HfTaSi$_{2}$ in R$\bar{3}$m, rhombohedral, (11$\bar{2}$0)-oriented surface, 3.7 Å slab / GGA-PBE / electronic density of states near the Fermi level (within about 0.2 eV) 0.506 states/eV per atom
RhCuAl$_{4}$ in I422, tetragonal / DFT-LDA (remark: doubtful) / electronic density of states near the Fermi level (within about 0.2 eV) 0.367 states/eV per atom
NaCl-type CdSe / DFT-LDA (remark: doubtful) / electronic density of states near the Fermi level (within about 0.2 eV) 0.240 states/eV per atom
TaW in Cmmm, orthorhombic, (010)-oriented surface, 9.1 Å slab / GGA-PBE / electronic density of states near the Fermi level (within about 0.2 eV) 0.780 states/eV per atom
In, (111) surface slab, film thickness ~8 Å / LDA+SOC (remark: doubtful) / electronic density of states near the Fermi level (within about 0.2 eV) 0.478 states/eV per atom
HfTiMo$_{2}$Si$_{4}$ in C2/m, monoclinic, (100)-oriented surface, 6.3 Å slab / r²SCAN / electronic density of states near the Fermi level (within about 0.2 eV) 0.599 states/eV per atom
C40 NbSi$_{2}$, (0001)-oriented surface, 4.4 Å slab / r²SCAN / electronic density of states near the Fermi level (within about 0.2 eV) 0.495 states/eV per atom
Mn$_{2}$IrAu in P4/mmm, tetragonal, (110)-oriented surface, 4.0 Å slab / GGA-PBE (remark: not the ground state) / electronic density of states near the Fermi level (within about 0.2 eV) 0.847 states/eV per atom / spin polarization near the Fermi level 26.41 % / largest on-site spin moment 4.177 Bohr magnetons
SrRuO3 in Pnma, (001) surface, 11.2 Å film / GGA-PBE / electronic density of states near the Fermi level (within about 0.2 eV) 0.406 states/eV per atom / spin polarization near the Fermi level -49.87 %
Au2CuSn3 in P-3m1, (10-10) surface, 3.7 Å film / GGA-PBEsol / electronic density of states near the Fermi level (within about 0.2 eV) 0.518 states/eV per atom
Ta$_{2}$NbIr in Fm$\bar{3}$m, cubic / GGA-PBEsol / electronic density of states near the Fermi level (within about 0.2 eV) 0.450 states/eV per atom / mean Fermi velocity ⟨v$_{F}$⟩ 3.561 10⁵ m/s
TaGe$_{2}$Sb in R3m, rhombohedral, (11$\bar{2}$0)-oriented surface, 7.3 Å slab / r²SCAN / electronic density of states near the Fermi level (within about 0.2 eV) 0.361 states/eV per atom
Ba-122 (BaFe$_{2}$As$_{2}$), (101)-oriented surface, 7.6 Å slab / r2SCAN+rVV10 (remark: doubtful) / electronic density of states near the Fermi level (within about 0.2 eV) 0.946 states/eV per atom
AgCu in C2/m, monoclinic, (001)-oriented surface, 12.9 Å slab / r²SCAN / electronic density of states near the Fermi level (within about 0.2 eV) 0.308 states/eV per atom
HfTaSe$_{2}$Te$_{2}$ in Pm, monoclinic, 2D slab, 3 ML / DFT-LDA / electronic density of states near the Fermi level (within about 0.2 eV) 0.492 states/eV per atom
Li$_{2}$PdIn in F$\bar{4}$3m, cubic, (110)-oriented surface, 8.9 Å slab / LDA (VWN) / electronic density of states near the Fermi level (within about 0.2 eV) 0.480 states/eV per atom
IrPt$_{3}$ in P4/mmm, tetragonal / GGA-PBE / electronic density of states near the Fermi level (within about 0.2 eV) 1.702 states/eV per atom
trigonal IrTe$_{2}$, (11$\bar{2}$0)-oriented surface, 9.8 Å slab / GGA-PBE / electronic density of states near the Fermi level (within about 0.2 eV) 0.519 states/eV per atom
TaMnIrAl in F$\bar{4}$3m, cubic / GGA-PBE (remark: doubtful) / electronic density of states near the Fermi level (within about 0.2 eV) 0.034 states/eV per atom
TiMoN in I4$_{1}$md, tetragonal, (110)-oriented surface, 7.4 Å slab / GGA-PBE / electronic density of states near the Fermi level (within about 0.2 eV) 0.832 states/eV per atom
Co$_{2}$ZnSn in P4/mmm, tetragonal / GGA-PBE / electronic density of states near the Fermi level (within about 0.2 eV) 0.591 states/eV per atom / mean Fermi velocity ⟨v$_{F}$⟩ 2.957 10⁵ m/s / spin polarization near the Fermi level 17.79 % / largest on-site spin moment 0.257 Bohr magnetons
ferrite (Fe), (001)-oriented surface, 5.7 Å slab / GGA-PBE / electronic density of states near the Fermi level (within about 0.2 eV) 1.365 states/eV per atom / spin polarization near the Fermi level -66.75 % / largest on-site spin moment 2.923 Bohr magnetons
NiAs-type PtSn, (10$\bar{1}$0)-oriented surface, 3.6 Å slab / optB88-vdW / electronic density of states near the Fermi level (within about 0.2 eV) 0.504 states/eV per atom
RuIrZnSn in P4mm, tetragonal, (110)-oriented surface, 8.8 Å slab / GGA-PBEsol / electronic density of states near the Fermi level (within about 0.2 eV) 0.830 states/eV per atom
VNbO$_{4}$ in I$\bar{4}$m2, tetragonal, (100)-oriented surface, 5.8 Å slab / GGA-PBEsol / electronic density of states near the Fermi level (within about 0.2 eV) 0.308 states/eV per atom / spin polarization near the Fermi level 40.85 % / largest on-site spin moment 1.370 Bohr magnetons
β-brass (CuZn) in Pm$\bar{3}$m, cubic, (110)-oriented surface, 8.2 Å slab / GGA-PBEsol / electronic density of states near the Fermi level (within about 0.2 eV) 0.342 states/eV per atom
KFe2As2 in I4/mmm / GGA-PBE / electronic density of states near the Fermi level (within about 0.2 eV) 0.831 states/eV per atom / spin polarization near the Fermi level -65.48 % / largest on-site spin moment 0.910 Bohr magnetons
PdNb$_{2}$S$_{3}$Se$_{3}$ in Cm, monoclinic, 2D slab, 1-layer-thick film / rev-vdW-DF2 / electronic density of states near the Fermi level (within about 0.2 eV) 0.192 states/eV per atom
AgAl in I4$_{1}$/amd, tetragonal, (001)-oriented surface, 12.5 Å slab / GGA-PBE (remark: doubtful) / electronic density of states near the Fermi level (within about 0.2 eV) 0.452 states/eV per atom
PtNiGeSi in Pmc21, (010) surface, 11.8 Å film / GGA-PBEsol / electronic density of states near the Fermi level (within about 0.2 eV) 0.472 states/eV per atom
TiAlAs in Fdd2, orthorhombic, (010)-oriented surface, 4.4 Å slab / revPBE / electronic density of states near the Fermi level (within about 0.2 eV) 0.737 states/eV per atom
ZrNbN$_{2}$ in P$\bar{6}$m2, hexagonal / r²SCAN / electronic density of states near the Fermi level (within about 0.2 eV) 0.377 states/eV per atom / mean Fermi velocity ⟨v$_{F}$⟩ 4.266 10⁵ m/s